Computed values

| Compound | Symmetry | Theory | Remark | Enthalpy of formation [eV per atom] |
|---|---|---|---|---|
| Ca₄Cu₆AlInSn₈ | I4̄2m | PET-OMat-S (machine-learned potential) | - | -0.29 |
| MnBiSe₂Br | Pnma | DFT (PBEsol) | not the ground state | -0.50 |
| BiAlO₃ | Pcca | DFT-LDA | doubtful: it includes the strain energy of another functional's geometry | -2.45 |
| HfZr₅C₃O₂ | Cm | HSE06 hybrid DFT | - | -1.65 |